r²SCAN+U run on O3-LiVO2 (remark: the magnetic order is undecided) finished: site magnetic moment (max.) = 1.48 Bohr magnetons, magnetization = 0.00 T
r2SCAN run on LaBeN2 (I-42d, tetragonal) finished: site magnetic moment (max.) = 0.33 Bohr magnetons, magnetization = 0.22 T, abs((N_↑ − N_↓)/(N_↑ + N_↓)) at E_F = 69 %, ferromagnetic stabilization energy relative to the lowest competing magnetic order = 6 meV per magnetic atom
HSE06 run on LiZr2Te3 (R3m, rhombohedral) finished: site magnetic moment (max.) = 0.14 Bohr magnetons, magnetization = 0.01 T
r²SCAN+rVV10 run on Hf3ZrHg5 (I4mm) (remark: the magnetic order is undecided) finished: site magnetic moment (max.) = 0.44 Bohr magnetons, magnetization = 0.10 T, abs((N_↑ − N_↓)/(N_↑ + N_↓)) at E_F = 11 %, ferromagnetic stabilization energy relative to the lowest competing magnetic order = 1 meV per magnetic atom
r2SCAN run on Na2NiRuAs2 (P-4m2) (remark: the magnetic order is undecided) finished: site magnetic moment (max.) = 0.34 Bohr magnetons, magnetization = 0.08 T, abs((N_↑ − N_↓)/(N_↑ + N_↓)) at E_F = 35 %, ferromagnetic stabilization energy relative to the lowest competing magnetic order = 1.6 meV per magnetic atom
r2SCAN run on TiNiBe2 (P4/mmm, tetragonal) finished: site magnetic moment (max.) = 0.65 Bohr magnetons, magnetization = 0.26 T, abs((N_↑ − N_↓)/(N_↑ + N_↓)) at E_F = 4 %, ferromagnetic stabilization energy relative to the lowest competing magnetic order = 5.7 meV per magnetic atom
r²SCAN+U run on LiNi2FeO4 (Imma, orthorhombic) (remark: the magnetic order is undecided) finished: site magnetic moment (max.) = 3.93 Bohr magnetons, magnetization = 0.81 T, ferromagnetic stabilization energy relative to the lowest competing magnetic order = -98 meV per magnetic atom
r²SCAN+U run on Li2MnF4 (I4/mmm) finished: site magnetic moment (max.) = 4.19 Bohr magnetons, magnetization = 0.00 T, ferromagnetic stabilization energy relative to the lowest competing magnetic order = -26.4 meV per magnetic atom
r²SCAN+rVV10 run on Rb3Ba4O (P4/mmm, tetragonal) finished: site magnetic moment (max.) = 0.07 Bohr magnetons, magnetization = 0.03 T, abs((N_↑ − N_↓)/(N_↑ + N_↓)) at E_F = 25 %
r2SCAN run on ThCo3B (R-3m, rhombohedral) finished: site magnetic moment (max.) = 0.83 Bohr magnetons, magnetization = 0.00 T, abs((N_↑ − N_↓)/(N_↑ + N_↓)) at E_F = 0.0 %, ferromagnetic stabilization energy relative to the lowest competing magnetic order = -19 meV per magnetic atom
r2SCAN run on ScCrSe2S (P-1, triclinic) finished: site magnetic moment (max.) = 2.84 Bohr magnetons, magnetization = 0.33 T, ferromagnetic stabilization energy relative to the lowest competing magnetic order = 7.1 meV per magnetic atom
r2SCAN run on Nb2AlB2 (Cmmm, orthorhombic) (remark: the magnetic order is undecided) finished: site magnetic moment (max.) = 0.11 Bohr magnetons, magnetization = 0.08 T, abs((N_↑ − N_↓)/(N_↑ + N_↓)) at E_F = 6 %, ferromagnetic stabilization energy relative to the lowest competing magnetic order = 1.4 meV per magnetic atom